According to r²SCAN+rVV10, the band of the in-plane vibration of H bonded to three Mo (the lower in wavenumber of 2 such; one mode per cell) at the reacting site after the step NH3 → NH2* + H* (NH3 dissociates at a bond to H) on Mo(110), with half a layer of O in threefold hollows (2×1) (1.1 nm² cell) (remark: such values missed their lab check in r2SCAN+rVV10; the product may have lower forms) has a vibrational frequency in the harmonic approximation of 706 1/cm and a harmonic freq. (deuterated, H → D) of 501 1/cm. According to rev-vdW-DF2, the band of the O-H stretch of weakly hydrogen-bonded OH bonded to three La (the lower in wavenumber of 2 such; one mode per cell) at the reacting site after the step O-H* + HfCl4 → O-HfCl3* + HCl on hydroxyl-terminated hexagonal La<sub>2</sub>O<sub>3</sub>(0001) with a surface OH density of 10.0 nm⁻² (slab model with a cell area of 1.2 nm²) (remark: such values missed their lab check in r2SCAN+rVV10; one of several forms of this termination; the product may have lower forms) has a vibrational frequency in the harmonic approximation of 3537 1/cm.